First-principles data

We ran detailed balance with unit sticking on optB88-vdW//rev-vdW-DF2 on AlH3(N(CH3)3) adsorbed on the Co (0001) facet (remark: the same calculation in rev-vdW-DF2 missed its lab check on binding energies) and found that its log10 of the rate constant for desorption in s⁻¹ at 200 °C is -11.5, its log10 of the rate constant for desorption in s⁻¹ at 300 °C is -6.5 and its log10 of the rate constant for desorption in s⁻¹ at 400 °C is -3.0. We ran ωB97M-V//ωB97X-D3(BJ) on the reaction ReO3(NH2)(g) → ReO2(NH2)(g) + O(g) (remark: not checked against measurements) and found that its D_0 is 5.59 eV. When the gas-phase reaction Hf(N(CH3)2)4 + SiH3NHSiH3 → Hf(N(SiH3)2)(N(CH3)2)3 + HN(CH3)2 (second reactant: a molecular model of an imide bridge; surface modeled: silicon nitride) is calculated with ωB97M-V//ωB97X-D3(BJ), the Eckart transmission coefficient for the highest-energy transition state at 100 °C is 1, the Eckart transmission coefficient for the highest-energy transition state at 200 °C is 1, the Eckart transmission coefficient for the highest-energy transition state at 300 °C is 1 and the Eckart transmission coefficient for the highest-energy transition state at 400 °C is 1. When F at a vacancy trap on the Ti sublattice of Si2Ti (space group Fddd, No. 70) (1 Si and 1 Ti around the fluorine atom) is calculated with DFT (r2SCAN), the Bader charge on F is -0.92 e and the F Bader volume is 10.4 Å3. When Hf(OtBu)4 adsorbed on amorphous Si3N4 with 4.3 NH2 and 4.3 NH per nm² (adsorbed as the whole molecule, 0.43 per square nanometre) is calculated with ωB97M-V//r2SCAN+rVV10 (remark: not checked against measurements; one small patch, and a learned potential made the glass; the surface is metastable, as it has a lower form), the adsorbate binding energy Eb (more negative = stronger binding) is -1.33 eV. We ran scalar-relativistic Hartree-Fock on the Si + In system (two neutral atoms in free space) (lowest-lying state found, measured from the free-atom dissociation limit) (remark: not checked against measurements) and found that its interaction potential at an internuclear distance of 0.25 Å is 7432.6 eV, its interaction potential at an internuclear distance of 0.3 Å is 4944.9 eV, its interaction potential at an internuclear distance of 0.35 Å is 3445.0 eV, its interaction potential at an internuclear distance of 0.4 Å is 2426.6 eV, its interaction potential at an internuclear distance of 0.45 Å is 1744.3 eV and its interaction potential at an internuclear distance of 0.5 Å is 1287.0 eV. We ran r2SCAN on r2SCAN+rVV10 geometries on one Ne atom in Si32P4O74 model of phosphosilicate glass with one phosphorus atom per eight silicon atoms (at one supercell's bottleneck, ringed by 9 Si, 1 P and 10 O atoms and centred 2.15 Å from the nearest atom of the empty host, with a closest Ne–O contact of 2.46 Å) (remark: not checked against measurements; the glass is a bond-switching model) and found that its overall permeation barrier along the optimal minimum-energy path (MEP) through the glass, referenced to the isolated gas species is 0.37 eV and its ETS − E_min for diffusion (TS: highest point of the easiest path through the glass, min: lowest-energy site) is 0.43 eV. We ran RPBE//rev-vdW-DF2 on the reaction CH3NH2* → CH2NH2* + H* on Mo(111) (remark: not checked against measurements) and found that its reaction energy with each species adsorbed separately is 0.02 eV. When interstitial H near the a-HfO2/a-Al2O3 interface (distance to interface 2 = 2.3 Å, in a-HfO2, CN(O) = 1 at q = +1, CN(Hf) = 2 at q = -1) is calculated with hybrid DFT (HSE06) (remark: one site in one model; the H stays a proton, with its electrons on the stack's own atoms; its depth differs with its charge; this method missed its lab check), the effective electron correlation energy, U_eff, of the defect in charge state 0 is -2.57 eV. We ran r2SCAN+rVV10//rev-vdW-DF2 on CpH adsorbed on Al-terminated RuAl(100) (remark: the same calculation in rev-vdW-DF2 missed its lab check on binding energies) and found that its harmonic Gibbs free energy of adsorption at 10 Pa and 200 °C is -0.08 eV, its harmonic Gibbs free energy of adsorption at 10 Pa and 300 °C is 0.20 eV and its harmonic Gibbs free energy of adsorption at 10 Pa and 400 °C is 0.48 eV. When interstitial O in amorphous In-Ga-Zn-O with an In:Ga:Zn atomic ratio of 1:3:6 (at a site where it rests at charge 0 as a peroxide ion, with O bonded to Ga at 1.93 Å, Ga at 1.95 Å, and O bonded to Zn at 1.97 Å, Zn at 2.05 Å) is calculated with DFT (r2SCAN) (remark: a learned potential made the glass; not checked against measurements, and a related check on crystals missed; a single hole may be bound too weakly; one site in one model; includes a lasting rearrangement of the glass), the transition level ε(0/-) measured down from the CBM is 1.06 eV, the transition level ε(-/2-) measured down from the CBM is 0.94 eV, the transition level ε(0/-) measured from the VBM is 0.62 eV and the transition level ε(-/2-) measured from the VBM is 0.73 eV. We ran transition-state theory on optB88-vdW//r2SCAN+rVV10 on tricarbonyl(trimethylenemethane)ruthenium adsorbed on a full inhibitor layer of trimethylamine (bound by NMe3 → C3H8N* + ½ H2; 3.2 per nm²), less one molecule per cell, on bare (0001) face of ruthenium (1.57 nm² supercell, gas pressure 10 Pa) (remark: not checked against measurements; it binds more strongly between the inhibitors; with estimated vibrations) and found that its log10(θ) at adsorption-desorption equilibrium for the intact molecule, 250 °C, reactions ignored is -5.9. When the dissociative attachment process e + PH2(NH2) → H⁻ + PH(NH2) in the gas phase is calculated with CCSD(T)//ωB97X-D3(BJ) (remark: not checked against measurements; a structure keeps a stray imaginary mode), the thermochemical threshold at 0 K is 2.46 eV. We ran ωB97M-V without VV10//ωB97X-D3(BJ) on gaseous TeH(OSiMe3) (name: hydrido(trimethylsiloxo)tellurium) and found that its net dipole moment is 1.07 D. When B in an interstitial position in monoclinic HfO2 (charge -1, atom: Hf with 7 O at 2.12 to 2.27 Å and 1 B at 2.31 Å, 2.3 Å from the defect) is calculated with DFT (r2SCAN), the net Bader charge on Hf in the ground state is 2.45 e and the Hf Bader charge variation ΔQ with respect to the perfect lattice is -0.20 e. When aqueous [MoF(OH)5]²⁻ (octahedral, triplet) is calculated with B3LYP-D4/C-PCM with no outer waters, the Mo–F bond length is 2.043 Å, the shortest Mo–OH bond length is 1.981 Å and the maximum Mo–O bond length to a hydroxide ligand is 2.087 Å. When an O atom (bonded to 2 In and 2 Zn; 2.49 Å from the defect) at an O vacancy holding two H (charge 0; as two H on metals; the missing O was bonded to 2 In and 2 Zn; nearest metals Zn at 1.9 Å, In at 2.1 Å, In at 2.2 Å, Zn at 3.0 Å and Zn at 3.3 Å) in amorphous ternary oxide containing indium and zinc in a mole ratio of 1 to 2 is calculated with HSE06 on r2SCAN geometries (remark: such values missed their lab check; a learned potential made the glass), the C_Q(¹⁷O) is 2.14 MHz. When 3.0×10²¹ cm⁻³ Bi-doped SiC (polytype 4H, P63mc, Si-site dopant fraction 6.25%) (ordered array of neutral impurities on quasi-cubic (k) sites, 4 nearest-neighbor C, pure host's r2SCAN lattice, local symmetry 3m, spin-orbit coupling neglected) is calculated with TASK on r2SCAN geometries (remark: not checked against measurements; another form is close in energy, and other methods may prefer it; its carriers are neither clearly free nor bound), the VBM shift upon doping, with host-core alignment is -0.017 eV, the retained spectral weight at the valence band maximum (VBM) is 83 % and the Bi contribution to the valence band maximum is 7.2 %. When gaseous RuBr2(CO)4 (name: dibromotetracarbonylruthenium) is calculated with ωB97X-D3(BJ), the Hirshfeld atomic charge of Ru is 0.29 e, the Hirshfeld charge q(Br) per atom is -0.27 e, the least positive Hirshfeld partial charge among the CO ligands is 0.04 e and the most positive stockholder (Hirshfeld) charge on a single carbon monoxide ligand is 0.09 e. We ran r2SCAN+rVV10 on a free-standing (110) film of 2 cation layers cut from tetragonal (P42/nmc) Hf0.5Zr0.5O2 (indexed on a 3.6 × 3.6 × 5.2 Å cell, Hf and Zr in alternate planes, bare, held to its symmetry) (remark: not checked against measurements; keeps its phase only while its symmetry is held) and found that its mean cation Bader charge QB in cation layer 1 from the surface, averaged over the upper and lower faces is 2.57 e. We ran transition-state theory on HSE06-D3(BJ)//r2SCAN+rVV10 on the etch step (*O)2SiF2 + CF2(g) → (*O)SiF2-CF2-*O (CF2 inserting into the Si-O back bond; once the site has reacted with 1 HF) on OH-terminated α-cristobalite SiO2(101) (4.9 single silanols/nm²) (simulation cell with a 1.63 nm² cross-section parallel to the surface) (remark: r2SCAN+rVV10 missed its lab check on barriers) and found that its log10 r (r in s⁻¹ per free site) from the gas phase at 1 Torr, 25 °C is -5.1, its log10 r (r in s⁻¹ per free site) from the gas phase at 1 Torr, 250 °C is -2.6, its log10 r (r in s⁻¹ per free site) from the gas phase at 1 Torr, 600 °C is -1.1, its log10 of the kinetic constant in s⁻¹ for the adsorbed molecule passing over the barrier at 25 °C is 0.0, its log10 of the kinetic constant in s⁻¹ for the adsorbed molecule passing over the barrier at 250 °C is 4.7 and its log10 of the kinetic constant in s⁻¹ for the adsorbed molecule passing over the barrier at 600 °C is 7.2. We ran PBEsol + Boltzmann transport on Ni3Sn (space group P6_3/mmc, No. 194) (remark: the same calculation in r2SCAN missed its lab check) and found that its ρph along the a axis at 373 K is 20.7 uOhm cm, its electron-phonon resistivity at 373 K along [001] is 8.13 uOhm cm and its directionally averaged electron-phonon resistivity at 373 K is 13.7 uOhm cm. When the dissociative attachment process e + XeF4 → F⁻ + XeF3 in the gas phase is calculated with CCSD(T)//ωB97X-D3(BJ) (remark: not checked against measurements), the thermochemical threshold at 0 K is -0.84 eV. We ran transition-state theory on optB88-vdW//r2SCAN+rVV10 on the reaction [CH3S]* + MoCl5 → Cl* + [CH3S]MoCl4* at a full inhibitor layer of methanethiol (bound by MeSH → CH3S* + ½ H2; 8.1 per nm²) on bare (110) face of tungsten (1.48 nm² supercell, gas pressure 10 Pa) (remark: not checked against measurements; a lower path may exist; a product has no bond to the surface, and might desorb; each molecule is taken to wait as the bound ion; from a constrained structure, not a true saddle; with estimated vibrations) and found that its log10(k_rev/s⁻¹) at 400 °C is -7.7. We ran optB88-vdW//r2SCAN+rVV10 on the reaction Mo(cht)(CO)3 → Mo(cht)(CO)2* + CO* (Mo(cht)(CO)3 = tricarbonyl(cycloheptatriene)molybdenum) on bare Cu(111) (0.88 nm² cell) (remark: r2SCAN+rVV10 missed its lab check on barriers; a higher saddle may lie on the way; the adsorbed molecule has a nearly broken bond) and found that its activation barrier from the adsorbed state is 0.39 eV. We ran DFT (r2SCAN) on amorphous indium gallium zinc oxide with In:Ga:Zn = 10:1:1 (remark: a learned potential made the glass) and found that its mean O coordination number is 3.65. We ran DFT (r2SCAN) on an O atom (bonded to 1 In, 1 Ga and 1 Zn; 3.80 Å from the defect) at an O vacancy holding two H (charge 0; as two H on metals; the missing O was bonded to 2 In and 1 Zn; nearest metals In at 2.0 Å, In at 2.1 Å, Zn at 2.2 Å, Ga at 2.9 Å and Zn at 3.3 Å) in amorphous phase of InGaZnO4 (3 K/ps quench) (remark: not checked against measurements; a learned potential made the glass; with the core hole its sign may differ) and found that its initial-state ΔBE(O 1s) vs. the O mean in the defect-free film is -0.52 eV and its initial-state O 1s core-level binding energy shift relative to the same atom in the defect-free structure is -0.18 eV. We ran DD-RSH-CAM on Mn on Al's site in alpha-Al2O3 (space group R-3c) (remark: this charge state isn't settled) and found that its nearest-neighbour Mn–O distance, charge state +4 is 1.83 Å, its off-center distance of the Mn dopant, charge state +4 is 0.14 Å, its nearest-neighbour Mn–O distance, charge state +1 is 1.86 Å, its off-center distance of the Mn dopant, charge state +1 is 0.08 Å, its nearest-neighbour Mn–O distance, charge state 0 is 1.89 Å and its off-center distance of the Mn dopant, charge state 0 is 0.01 Å. When Al3Sc (100) (space group Pm-3m, No. 221) (L12 structure, 16.3 Å slab, relaxed in the 1×1 cell, cut between atomic planes 2.04 Å apart, with Al and Sc outermost on one side and Al on the other, on the side cut with Al and Sc outermost, for the Al atom 0.12 Å below the outermost atom) is calculated with DFT (r2SCAN), the z − z_bulk (z along the outward surface normal) is -0.07 Å, the magnitude of the lateral shift from the unrelaxed bulk position is 0.00 Å, the Bader charge is -0.86 e and the d_min(Al-Al) is 2.809 Å. We ran r2SCAN+rVV10 on ZnO (wurtzite, P6_3mc) ((0001) thin film under 0% biaxial strain) (remark: this method missed its lab check) and found that its ε∞ perpendicular to c is 4.39 and its out-of-plane optical dielectric constant (parallel to c) is 4.45. When a free-standing (100) film of 6 cation layers cut from polar orthorhombic (Pca21) ZrO2 (polar axis c, 1×2 cell, bare, doped with 2 Y for Zr and 1 O vacancy per 51 Å² cell, dopants in the second cation layer) is calculated with r2SCAN+rVV10 (remark: not checked against measurements; the doped film is only metastable), the mean CN_eff(Y) is 5.85, the mean yttrium bond length ⟨d⟩ is 2.237 Å, the mean Y Bader charge is 2.21 e, the Y–Y NN distance is 3.72 Å, the min. V_O–Y spacing is 2.02 Å and the bond-vector change averaged over bonds far from the dopants is 0.02 Å. When Lu2PbPd2 (space group P4/mbm, No. 127) (crystal structure from r2SCAN) is calculated with HSE06 + Boltzmann transport with a constant relaxation time (remark: the same calculation in r2SCAN missed its lab check on Hall coefficients for a constant mean free path), the low-field ordinary Hall constant at 295 K for a field applied along the a direction (positive if hole-like) is 1.38 ×10⁻¹⁰ m³/C, the ordinary Hall coefficient R0 in the low-field limit (T = 295 K, H ∥ c, negative for electrons) is -1.05 ×10⁻¹⁰ m³/C and the directionally averaged low-field Hall coefficient R0 at T = 295 K is 0.570 ×10⁻¹⁰ m³/C.